Calculated properties

Task: estimate the r2SCAN result for CaAg4Au in F-43m.
Answer: average Bader volume per Ca atom 13.8 Å3, average Bader volume per Ag atom 19.4 Å3 and average Bader volume per Au atom 26.9 Å3

Q: What does r2SCAN give for tetragonal Ga₅Ti₄Zn in #83?
A: The average Bader volume per Ti atom is 11.7 Å3, the average Bader volume per Zn atom is 17.1 Å3 and the average Bader volume per Ga atom is 18.1 Å3.

Task: estimate the r2SCAN+rVV10 result for monoclinic AgMgTe₃Y in #11.
Answer: average Bader volume per Ag atom 20.0 Å3, average Bader volume per Y atom 16.8 Å3, average Bader volume per Mg atom 6.8 Å3 and average Bader volume per Te atom 39.7 Å3

Q: What does r2SCAN+rVV10 give for monoclinic Br₆GaTa in #12?
A: The average Bader volume per Ga atom is 20.8 Å3, the average Bader volume per Ta atom is 12.3 Å3 and the average Bader volume per Br atom is 35.8 Å3.

Task: estimate the r2SCAN+rVV10 result for orthorhombic H₅NO₆PV in #29.
Answer: average Bader volume per N atom 14.7 Å3, average Bader volume per H atom 2.3 Å3, average Bader volume per V atom 6.9 Å3, average Bader volume per P atom 2.8 Å3 and average Bader volume per O atom 16.1 Å3

Task: estimate the r2SCAN+rVV10 result for monoclinic Cd₃Cl₇Rb in #12.
Answer: average Bader volume per Rb atom 26.9 Å3, average Bader volume per Cd atom 16.6 Å3 and average Bader volume per Cl atom 28.1 Å3

Task: estimate the r2SCAN result for hexagonal AgCa₃Ga₃Ge₂ in #189.
Answer: average Bader volume per Ca atom 13.9 Å3, average Bader volume per Ag atom 24.2 Å3, average Bader volume per Ga atom 21.4 Å3 and average Bader volume per Ge atom 29.4 Å3

Task: estimate the r2SCAN result for orthorhombic Cr₂Zr in #63.
Answer: average Bader volume per Zr atom 16.2 Å3 and average Bader volume per Cr atom 16.9 Å3

Task: estimate the r2SCAN result for monoclinic Cu₂IrLa₈ in #12.
Answer: average Bader volume per La atom 29.0 Å3, average Bader volume per Ir atom 35.9 Å3 and average Bader volume per Cu atom 29.0 Å3

Q: What does r2SCAN give for cubic AlNiRhZn in #216?
A: The average Bader volume per Ni atom is 13.7 Å3, the average Bader volume per Rh atom is 19.9 Å3, the average Bader volume per Zn atom is 10.7 Å3 and the average Bader volume per Al atom is 5.7 Å3.

Task: estimate the r2SCAN+U result for rhombohedral BiMg₂MnO₆ in #146.
Answer: average Bader volume per Bi atom 15.3 Å3, average Bader volume per Mg atom 4.6 Å3, average Bader volume per Mn atom 7.0 Å3 and average Bader volume per O atom 13.1 Å3

Q: What does r2SCAN give for tetragonal Al₄Ba₂In₃Zn in #115?
A: The average Bader volume per Ba atom is 27.8 Å3, the average Bader volume per Zn atom is 23.6 Å3, the average Bader volume per In atom is 32.3 Å3 and the average Bader volume per Al atom is 20.0 Å3.

Q: What does r2SCAN+U give for tetragonal F₈Na₂NpSr in #119?
A: The average Bader volume per Na atom is 8.5 Å3, the average Bader volume per Sr atom is 15.9 Å3, the average Bader volume per Np atom is 15.6 Å3 and the average Bader volume per F atom is 15.3 Å3.

Task: estimate the r2SCAN+rVV10 result for monoclinic C₁₀H₁₄Cl₆S₂Sb₂ in #14.
Answer: average Bader volume per Sb atom 20.2 Å3, average Bader volume per C atom 9.5 Å3, average Bader volume per H atom 6.5 Å3, average Bader volume per S atom 27.6 Å3 and average Bader volume per Cl atom 32.5 Å3

Q: What does r2SCAN give for sillenite Bi₁₂O₂₀Zn?
A: The average Bader volume per Bi atom is 19.0 Å3, the average Bader volume per Zn atom is 10.5 Å3 and the average Bader volume per O atom is 13.8 Å3.

Q: What does r2SCAN give for orthorhombic AlGa₄In₂ in #65?
A: The average Bader volume per In atom is 24.8 Å3, the average Bader volume per Ga atom is 19.2 Å3 and the average Bader volume per Al atom is 14.2 Å3.

Task: estimate the r2SCAN+rVV10 result for trigonal Br₆CaCsTm in #149.
Answer: average Bader volume per Cs atom 40.2 Å3, average Bader volume per Ca atom 13.7 Å3, average Bader volume per Tm atom 14.7 Å3 and average Bader volume per Br atom 42.8 Å3

Task: estimate the r2SCAN result for orthorhombic Au₅BaGa₂ in #62.
Answer: average Bader volume per Ba atom 24.7 Å3, average Bader volume per Au atom 22.8 Å3 and average Bader volume per Ga atom 13.5 Å3

Q: What does r2SCAN+rVV10 give for monoclinic ordered NbTe₀.₅S₁.₅ in #6?
A: The average Bader volume per Nb atom is 13.4 Å3, the average Bader volume per Te atom is 31.0 Å3 and the average Bader volume per S atom is 24.4 Å3.

Task: estimate the r2SCAN result for tetragonal Co₈Mg in #139.
Answer: average Bader volume per Mg atom 4.8 Å3 and average Bader volume per Co atom 12.2 Å3

Q: What does r2SCAN give for Ge3Se2S in C2/m?
A: The average Bader volume per Ge atom is 17.5 Å3, the average Bader volume per Se atom is 26.0 Å3 and the average Bader volume per S atom is 23.7 Å3.

Q: What does r2SCAN give for LiMg4Ru2H13 in P63/mmc?
A: The average Bader volume per Li atom is 3.8 Å3, the average Bader volume per Mg atom is 5.7 Å3, the average Bader volume per Ru atom is 18.2 Å3 and the average Bader volume per H atom is 8.4 Å3.

Q: What does r2SCAN give for orthorhombic Ru₄Si₃ in #62?
A: The average Bader volume per Ru atom is 15.1 Å3 and the average Bader volume per Si atom is 9.5 Å3.

Q: What does r2SCAN+rVV10 give for AuI5 in C2/c?
A: The average Bader volume per Au atom is 24.4 Å3 and the average Bader volume per I atom is 41.8 Å3.

Q: What does r2SCAN give for Co5Al4Si in P4/mmm?
A: The average Bader volume per Co atom is 16.3 Å3, the average Bader volume per Al atom is 4.8 Å3 and the average Bader volume per Si atom is 10.6 Å3.

Task: estimate the r2SCAN result for β-AsLiO₆U in #2.
Answer: average Bader volume per Li atom 3.4 Å3, average Bader volume per U atom 15.2 Å3, average Bader volume per As atom 7.7 Å3 and average Bader volume per O atom 17.0 Å3

Task: estimate the r2SCAN+rVV10 result for monoclinic Hf₂Se₆Ti in #12.
Answer: average Bader volume per Hf atom 12.9 Å3, average Bader volume per Ti atom 9.7 Å3 and average Bader volume per Se atom 31.4 Å3

Q: What does r2SCAN give for orthorhombic Ga₄YZr in #71?
A: The average Bader volume per Y atom is 15.8 Å3, the average Bader volume per Zr atom is 17.1 Å3 and the average Bader volume per Ga atom is 20.4 Å3.

Task: estimate the r2SCAN result for orthorhombic Ca₇Ge₃N₂ in #65.
Answer: average Bader volume per Ca atom 14.6 Å3, average Bader volume per Ge atom 41.8 Å3 and average Bader volume per N atom 19.4 Å3

Q: What does r2SCAN+U give for trigonal CrO₆SmTe in #163?
A: The average Bader volume per Sm atom is 15.9 Å3, the average Bader volume per Cr atom is 7.7 Å3, the average Bader volume per Te atom is 8.4 Å3 and the average Bader volume per O atom is 13.8 Å3.

Task: estimate the r2SCAN result for Ni3AuN in Cmmm.
Answer: average Bader volume per Ni atom 9.8 Å3, average Bader volume per Au atom 18.5 Å3 and average Bader volume per N atom 7.8 Å3

Q: What does r2SCAN+U give for orthorhombic BiCrO₆Ta in #35?
A: The average Bader volume per Bi atom is 14.6 Å3, the average Bader volume per Cr atom is 8.0 Å3, the average Bader volume per Ta atom is 9.3 Å3 and the average Bader volume per O atom is 13.0 Å3.